First-principles data

potassium hexabromoosmate(IV) (Fm3̄m, no. 225), neutral osmium vacancy, 36-atom cell by r²SCAN+rVV10 => electronic density of states near the Fermi level (within about 0.4 eV) 0.589 states/eV per atom, spin polarisation near the Fermi level -32.65 %, cell spin magnetic moment 8.315 μ_B, largest local magnetic moment (spin contribution) 1.981 μ_B
LaSH(100) (P4/nmm, no. 129), 16.3 Å film by r2SCAN => ionisation energy 3.87 eV
BaPbTi₂O₆ (Imm2, no. 44), iron-on-titanium substitution, 12.5% Fe by PBE0 (remark: doubtful) => calculated widest gap in the density of states around E_F 1.866 eV
EuGaAl2As (P3m1) by MACE-MPA-0 (machine-learned potential) => isotropic shear modulus μ (Hill approximation) 13.59 GPa, aggregate Young's modulus Y (VRH) 37.27 GPa, stiffness matrix element C11 75.54 GPa, stiffness matrix element C12 32.10 GPa, stiffness matrix element C13 39.65 GPa, stiffness matrix element C33 60.05 GPa
CoFe, thin (110)-oriented layer, about 10 Å thick by PBEsol => electronic density of states near the Fermi level (within about 0.2 eV) 0.678 states/eV per atom, largest local magnetic moment (spin contribution) 2.856 μ_B
β-tin(IV) nitride(0001) (P6₃/m, no. 176), 3.5 Å film by HSEsol => calculated energy band gap 2.13 eV [measured: bulk Sn3N4 (γ, spinel, Fd-3m): band gap = 1.55 eV]
Ga₂AlAs₂Sb(010) (Cm, no. 8), 6.3 Å film by LDA (remark: doubtful: it includes the strain energy of another functional's geometry) => specific surface energy 0.80 J/m²
chalcopyrite copper indium selenide (I4̄2d, no. 122), titanium-on-indium substitution, 10% Ti by r2SCAN (remark: doubtful) => cell spin magnetic moment 0.957 μ_B
GeSi₃(100) (Fmm2, no. 42), 9.7 Å film, hydrogen-capped by PBEsol => calculated energy band gap 0.90 eV
HfTa₂C₃ (Immm, no. 71) by PBEsol (remark: doubtful: it includes the strain energy of another functional's geometry) => enthalpy of mixing ΔH_mix from the Fm3̄m end members TaC and HfC -26.45 meV/atom
FeCoNi(100) (Imm2, no. 44), 5.0 Å film by PBE => net magnetization 1.79 Bohr magnetons per atom
WIrO₄ (I4₁md, no. 109) by r2SCAN => E_f -1.48 eV per atom
Si3GeSn2 (P3m1), (11-20) surface, 8.4 Å film, hydrogen-capped by PBE => nucleus-to-nucleus film thickness excluding hydrogen atoms 6.402 Å, closest contact distance among atoms other than hydrogen 2.349 Å
BiSbTe₃ (C2/m, no. 12), 2D sheet, 1 layer by PBE+D3(BJ) => electron affinity (EA) 4.26 eV
FeCo₄ (C2/m, no. 12) by PET-OMat-S (machine-learned potential) => wavenumber of the lowest-lying optical phonon at the Brillouin zone centre (negative if imaginary) 136.1 cm^-1
Au4Cu (C2/m), (001) surface, 11.7 Å film by PBEsol => electronic density of states near the Fermi level (within about 0.2 eV) 0.321 states/eV per atom
rhenium nitride tetrachloride (I4, no. 79), technetium-on-rhenium substitution, 1 in 4 by r²SCAN+rVV10 => calculated widest gap in the density of states around E_F 1.182 eV, calculated ε(lowest unoccupied) − ε(highest occupied) 0.770 eV
In₂GaAlN₄ (P3m1, no. 156), silicon-on-aluminum substitution, 1 in 4 by PBE => calculated widest gap in the density of states around E_F 0.232 eV, calculated ε(lowest unoccupied) − ε(highest occupied) 0.000 eV
TaWN2 (Pmm2), neutral Ta vacancy (site 2 of 2), 24-atom cell by PBE => electronic density of states near the Fermi level (within about 0.4 eV) 0.298 states/eV per atom
Hf3SnSe2S6, neutral Se vacancy in a sheet, 36-atom cell by PBEsol => electron affinity (EA) 5.39 eV
ReSTe (R3m, no. 160), 2D sheet, 2 layers by LDA (VWN) => electronic density of states near the Fermi level (within about 0.2 eV) 0.796 states/eV per atom
CuGaSTe (I2₁2₁2₁, no. 24), arsenic-on-sulfur substitution, 1 in 8 by PBE => length of lattice vector a 5.718 Å, b 5.763 Å, cell length c 11.55 Å, mean distance between the dopant and its 4 nearest neighbours 2.423 Å, ΔV_atom/V_atom 0.753 %
ScAuGe (F-43m) by PBE+rVV10L (remark: doubtful: it includes the strain energy of another functional's geometry) => E_f -0.70 eV per atom
MoNbSe4 (P-6m2), Bi substituting for Mo, 1 in 4 by PBE+D3(BJ) (remark: doubtful) => electronic density of states near the Fermi level (within about 0.4 eV) 0.599 states/eV per atom